A fluorine interstitial complexed with a carbon interstitial (F_{i}–C_{i}) in diamond cubic silicon (#227) (charge 0, Cs symmetry, local vibrational mode: the 2nd highest of 3) was studied in RPBE at r2SCAN's lattice, where its harmonic frequency calculated in the 64-atom host supercell with one k-point equals 837 1/cm.